{"compound": "m-HfO2", "system": "defect pair of interstitial O and W on the Hf site, charge -1, spin 1/2, about C1 symmetry, nucleus: Hf with 7 O at 2.03 to 2.32 Å, 3.4 Å from the atom with the most spin, mean of 2 alike", "method": "hybrid DFT (HSE06)", "remark": "hardly checked against measurements for such a metal; the isotropic part lacks core polarization", "principal ¹⁷⁷Hf hyperfine value (smallest in size) [MHz]": 9.99, "principal ¹⁷⁷Hf hyperfine value (middle in size) [MHz]": 10.6, "principal ¹⁷⁷Hf hyperfine value (largest in size) [MHz]": 11.8}
{"compound": "HfZrO4", "space_group": "#7", "system": "defect pair of the Zr vacancy and W on the Hf site, polar orthorhombic phase, Hf and Zr in alternate (001) planes, charge -3, spin 1/2, about C1 symmetry, nucleus: Hf with 7 O at 1.98 to 2.36 Å, 3.74 Å from the atom with the most spin", "method": "hybrid DFT (HSE06)", "remark": "hardly checked against measurements for such a metal; the isotropic part lacks core polarization", "principal ¹⁷⁷Hf hyperfine value (smallest in size) [MHz]": 3.01, "principal ¹⁷⁷Hf hyperfine value (middle in size) [MHz]": 3.11, "principal ¹⁷⁷Hf hyperfine value (largest in size) [MHz]": 4.44}